1. trigonal intermetallic Pt2Ga2Al in P-3m1, (11-20) facet, film thickness 12.7 Å: hybrid DFT (HSE06) density of states within about 0.2 eV of the Fermi energy 0.257 states/eV per atom
2. tetragonal barium rhodium palladium antimonide BaRhPdSb2 in P4/nmm, (100) facet, film thickness 4.7 Å: optB88-vdW density of states within about 0.2 eV of the Fermi energy 0.575 states/eV per atom
3. monoclinic As1 Ba1 Sb1 in P21/m, (010) facet, film thickness 8.5 Å: r2SCAN+SOC (remark: doubtful) density of states within about 0.2 eV of the Fermi energy 0.428 states/eV per atom
4. WRh, (110) film, about 8 Å thick ({100} on the underlying cubic axes), with Ni for the outermost Rh: DFT-PBEsol density of states within about 0.2 eV of the Fermi energy 0.735 states/eV per atom
5. L12 TiPd3: MVS density of states within about 0.2 eV of the Fermi energy 0.754 states/eV per atom, Fermi velocity averaged over the Fermi surface 1.875 10⁵ m/s
6. Co2Ag2Cu, (001) film, about 11 Å thick (on the ordered crystal's own axes), with Ru for the outermost Ag: DFT (r2SCAN) density of states within about 0.2 eV of the Fermi energy 0.764 states/eV per atom, DOS spin polarization near E_F -48.12 %, maximum local spin moment 1.973 μB
7. intermetallic MoCr8, (101)-cut slab, ~8 Å thick ({310} of the parent cubic lattice), outermost Cr replaced by Fe: DFT (r2SCAN) (remark: doubtful) density of states within about 0.2 eV of the Fermi energy 0.939 states/eV per atom, DOS spin polarization near E_F -5.59 %, maximum local spin moment 2.841 μB
8. tetragonal intermetallic Sr4Ag in I4/m: rev-vdW-DF2 density of states within about 0.2 eV of the Fermi energy 1.242 states/eV per atom
9. D019 Ti3Sn in P63/mmc, (10-10) facet, film thickness 15.2 Å: r2SCAN+SOC density of states within about 0.2 eV of the Fermi energy 1.215 states/eV per atom
10. orthorhombic intermetallic CaYZn4 in Immm: DFT (r2SCAN) density of states within about 0.2 eV of the Fermi energy 0.525 states/eV per atom
11. monoclinic C2 N2 Ti3 V1 in Cm, (010) facet, film thickness 5.9 Å: hybrid DFT (HSE06) density of states within about 0.2 eV of the Fermi energy 0.373 states/eV per atom
12. intermetallic HfTa2Mn3, (110)-cut slab, ~9 Å thick, outermost Mn replaced by Fe: DFT (r2SCAN) density of states within about 0.2 eV of the Fermi energy 0.586 states/eV per atom, DOS spin polarization near E_F -40.22 %, maximum local spin moment 2.126 μB
13. tetragonal barium manganese iron phosphide BaMnFeP2 in I-4m2: r2SCAN+rVV10 density of states within about 0.2 eV of the Fermi energy 0.607 states/eV per atom, DOS spin polarization near E_F 11.90 %, maximum local spin moment 3.217 μB
14. Pt4Ni3Ga in I4/mmm, (100) surface, 3.8 Å film: HSE12s (remark: doubtful: the cells may be in different spin or electronic states, so their differences needn't come from the stated change) density of states within about 0.2 eV of the Fermi energy 0.338 states/eV per atom, DOS spin polarization near E_F -4.00 %, maximum local spin moment 1.757 μB
15. Mn4GaC2As in P-6m2, (11-20) surface, 4.4 Å film: DFT (r2SCAN) density of states within about 0.2 eV of the Fermi energy 0.355 states/eV per atom, DOS spin polarization near E_F 9.16 %, maximum local spin moment 3.017 μB
16. tetragonal intermetallic V3Rh2 in I4/mmm: HISS density of states within about 0.2 eV of the Fermi energy 0.719 states/eV per atom
17. AuCu3-type YTl3 in Pm-3m: hybrid DFT (HSE06) density of states within about 0.2 eV of the Fermi energy 0.406 states/eV per atom, Fermi velocity averaged over the Fermi surface 8.064 10⁵ m/s
18. orthorhombic barium indium arsenide BaInAs in Pnma, (001) facet, film thickness 9.5 Å: DFT (LDA) density of states within about 0.2 eV of the Fermi energy 0.227 states/eV per atom
19. orthorhombic zirconium disilicide (ZrSi2) in Cmcm: DFT-PBEsol density of states within about 0.2 eV of the Fermi energy 0.230 states/eV per atom
20. KNa2 in P63/mmc, (10-10) surface, 12.7 Å film: DFT-PBEsol (remark: doubtful) density of states within about 0.2 eV of the Fermi energy 0.541 states/eV per atom
21. tetragonal barium palladium aluminum silicide BaPdAlSi2 in I-4m2: DFT (LDA) density of states within about 0.2 eV of the Fermi energy 0.277 states/eV per atom
22. Ti3Au5 in P4/mmm, (110) surface, 9.6 Å film: DFT-PBEsol density of states within about 0.2 eV of the Fermi energy 0.897 states/eV per atom, DOS spin polarization near E_F 8.74 %, maximum local spin moment 0.873 μB
23. tetragonal intermetallic Ni3InAl2 in P4/mmm, (110) facet, film thickness 8.3 Å: r2SCAN+rVV10 density of states within about 0.2 eV of the Fermi energy 0.462 states/eV per atom
24. trigonal intermetallic Hf2NiCu3Al2 in P3m1, (11-20) facet, film thickness 6.2 Å: DFT-PBEsol density of states within about 0.2 eV of the Fermi energy 0.695 states/eV per atom
25. Sr2AgAl in P21/m, (100) surface, 11.9 Å film: DFT (r2SCAN) density of states within about 0.2 eV of the Fermi energy 0.646 states/eV per atom
26. orthorhombic intermetallic V11Fe in Immm, (001) facet, film thickness 18.6 Å: BEEF-vdW density of states within about 0.2 eV of the Fermi energy 1.370 states/eV per atom
27. cubic lithium barium ruthenium oxide LiBa2RuO6 in Fm-3m, (110) facet, film thickness 11.3 Å: optB88-vdW density of states within about 0.2 eV of the Fermi energy 0.531 states/eV per atom, DOS spin polarization near E_F 48.00 %, maximum local spin moment 0.584 μB
28. CrNi4 in I4/m, (110) surface, 3.9 Å film: DFT-PBEsol density of states within about 0.2 eV of the Fermi energy 1.882 states/eV per atom
29. monoclinic intermetallic V10Mn in C2/m, (100) facet, film thickness 13.7 Å: DFT-PBEsol density of states within about 0.2 eV of the Fermi energy 1.359 states/eV per atom
30. hexagonal hafnium molybdenum arsenide HfMoAs in P-62m, (10-10) facet, film thickness 6.1 Å: WC density of states within about 0.2 eV of the Fermi energy 0.750 states/eV per atom
31. rhombohedral intermetallic TaRu3 in R-3m, (0001) facet, film thickness 8.8 Å: DFT-PBEsol density of states within about 0.2 eV of the Fermi energy 0.899 states/eV per atom
32. Sc2RhPd in P4/mmm, (110) surface, 9.0 Å film: DFT-PBEsol density of states within about 0.2 eV of the Fermi energy 0.671 states/eV per atom